Computed values

| Formula | System | Theory | Result |
|---|---|---|---|
| second intermediate in the aqueous cleavage of the Si-Si bond of SiHF-Si on an edge of a ten-atom cage cut from silicon and capped with H, as on a (100) face (a cluster model of silicon) by HF2⁻ with NH4⁺ | 3 further explicit waters, etchant at 1 mol/L, its parts already together, associative path; at this point: with the bond broken and a new group on the center | B3LYP-D4/C-PCM | internuclear distance of the scissile Si–Si bond to the leaving group 5.714 Å |
| second intermediate in the aqueous cleavage of the Si-Si bond of Si(OH)3-SiH2SiH3 (a cluster model of silicon) by water | 3 further explicit waters, in pure water, associative path; at this point: with the bond broken and a new group on the center | B3LYP-D4/C-PCM | internuclear distance of the scissile Si–Si bond to the leaving group 4.416 Å |
| the third transition state in the aqueous cleavage of the Si-Si bond of Si(OH)-Si at a corner of a ten-atom cage cut from silicon and capped with H, as on a (111) face (a cluster model of silicon) by NH2O⁻ | 3 further explicit waters, etchant at 1 mol/L, associative path; at this point: H transfer | B3LYP-D4/C-PCM | internuclear distance of the scissile Si–Si bond to the leaving group 4.126 Å; magnitude of the imaginary vibrational frequency 822 cm^-1 |
| the first intermediate in the aqueous cleavage of the Si-Si bond of SiF3-SiH2CH3 (a cluster model of carbon-doped silicon) by HF2⁻ | 3 further explicit waters, etchant at 1 mol/L, associative path; at this point: adduct | B3LYP-D4/C-PCM | internuclear distance of the scissile Si–Si bond to the leaving group 2.346 Å |
| second transition state in the aqueous oxidation of the Si-Si bond of SiH2F-SiH3 (a cluster model of silicon) by peracetic acid with HF | 3 further explicit waters, etchant at 1 mol/L, its parts already together, multistep oxidation; at this point: Si-O forms, Si-Si breaks, O-O breaks and 3 H transfers | B3LYP-D4/C-PCM | internuclear distance of the scissile Si–Si bond to the leaving group 2.445 Å; magnitude of the imaginary vibrational frequency 486 cm^-1 |
| first transition state of HF2⁻-induced aqueous scission of the Si-Si bond in SiH(SiH3)2-SiH3, a silicon cluster model | 2 further explicit waters, etchant at 1 mol/L, associative path; at this point: Si-F forms | B3LYP-D4/C-PCM | internuclear distance of the scissile Si–Si bond to the leaving group 2.407 Å; magnitude of the imaginary vibrational frequency 107 cm^-1; incipient Si–F bond length 2.239 Å; bond angle between the attacking and departing groups 177 degrees |
| second transition state in the aqueous cleavage of the Si-Si bond of Si(SiH3)2(OH)-SiH3 (a cluster model of silicon) by water (helped by NH3) | 3 further explicit waters, etchant at 1 mol/L, direct path with no adduct; at this point: H transfer | B3LYP-D4/C-PCM | internuclear distance of the scissile Si–Si bond to the leaving group 3.995 Å; magnitude of the imaginary vibrational frequency 983 cm^-1 |
| the gas-phase oxidative addition Pt(CH3)2(CO)2 + Si2H6 → Pt(SiH3)2(CH3)2(CO)2 | - | ωB97X-D3(BJ) | product Si-Si distance (bond broken in the reaction) 2.98 Å; MBO(Si···Si) in the product, broken bond 0.21; newly formed Pt–Si bond distance in the product 2.36 Å; Mayer bond index for the Pt-Si bond formed in the product 0.74; net atomic charge of Pt in the product from Hirshfeld population analysis 0.30 e |
| second intermediate in the aqueous cleavage of the Si-Si bond of SiH3-SiH3 (a cluster model of silicon) by NH3 | 3 further explicit waters, etchant at 1 mol/L, direct path with no adduct; at this point: with the bond broken and a new group on the center | B3LYP-D4/C-PCM | internuclear distance of the scissile Si–Si bond to the leaving group 5.807 Å |
| transition state of the gas-phase addition Mo((CH3)3CN)2Cl2 + Si2H6 → Mo(SiH3NC(CH3)3)((CH3)3CN)(SiH3)Cl2 | on the singlet surface | ωB97X-D3(BJ) | breaking Si-Si bond distance 2.66 Å; MBO(Si–Si) for the bond being broken 0.49; d(Mo–Si) of the forming bond 2.67 Å; forming-bond Mo-Si Mayer BO 0.59; d(Si–N) of the forming bond 2.06 Å; forming-bond Si-N Mayer BO 0.53 |
| third transition state in the aqueous oxidation of the Si-Si bond of SiHF2-SiH3 (a cluster model of silicon) by ClO⁻ | 3 further explicit waters, etchant at 1 mol/L, multistep oxidation; at this point: Si-O forms, Si-Si breaks and O-Cl breaks | B3LYP-D4/C-PCM | internuclear distance of the scissile Si–Si bond to the leaving group 2.446 Å; magnitude of the imaginary vibrational frequency 345 cm^-1 |
| the second transition state in the aqueous oxidation of the Si-Si bond of Si(SiH3)(OH)2-SiH3 (a cluster model of silicon) by H2O2 | 1 further explicit water, etchant at 1 mol/L, multistep oxidation; at this point: Si-O forms, Si-Si breaks, O-O breaks and H transfer | B3LYP-D4/C-PCM | internuclear distance of the scissile Si–Si bond to the leaving group 2.460 Å; magnitude of the imaginary vibrational frequency 402 cm^-1 |
| first transition state in the aqueous cleavage of the Si-Si bond of SiHF-Si on an edge of a ten-atom cage cut from silicon and capped with H, as on a (100) face (a cluster model of silicon) by HF2⁻ with NH4⁺ | 3 further explicit waters, etchant at 1 mol/L, its parts already together, associative path; at this point: Si-F forms and H transfer | B3LYP-D4/C-PCM | internuclear distance of the scissile Si–Si bond to the leaving group 2.348 Å; magnitude of the imaginary vibrational frequency 80 cm^-1; incipient Si–F bond length 2.217 Å; bond angle between the attacking and departing groups 85 degrees |
| second transition state in the aqueous oxidation of the Si-Si bond of SiH2(NH2)-SiH3 (a cluster model of silicon-rich nitride) by peracetic acid | 3 further explicit waters, etchant at 1 mol/L, multistep oxidation; at this point: 2 Si-O bonds form, Si-Si breaks and O-O breaks | B3LYP-D4/C-PCM | internuclear distance of the scissile Si–Si bond to the leaving group 2.466 Å; magnitude of the imaginary vibrational frequency 503 cm^-1; incipient Si–O bond length 2.901 Å; bond angle between the attacking and departing groups 98 degrees |
| the third transition state in the aqueous cleavage of the Si-Si bond of SiH(OSiH3)(SiH3)-SiH3 (a cluster model of silicon's native oxide) by HF2⁻ with NH4⁺ | 3 further explicit waters, etchant at 1 mol/L, its parts already together, associative path; at this point: Si-F forms and 3 H transfers | B3LYP-D4/C-PCM | internuclear distance of the scissile Si–Si bond to the leaving group 3.927 Å; magnitude of the imaginary vibrational frequency 918 cm^-1; incipient Si–F bond length 2.511 Å; bond angle between the attacking and departing groups 95 degrees |
| first intermediate in the aqueous cleavage of the Si-Si bond of Si(OH)-Si at a corner of a ten-atom cage cut from silicon and capped with H, as on a (111) face (a cluster model of silicon) by NH2O⁻ | 3 further explicit waters, etchant at 1 mol/L, associative path; at this point: adduct | B3LYP-D4/C-PCM | internuclear distance of the scissile Si–Si bond to the leaving group 2.496 Å |